DFT results

compound & space group & functional & density of states at the Fermi level [per eV per atom] \\
\hline
Sc3RuC4 & Immm & DFT (r2SCAN) & 0.32 \\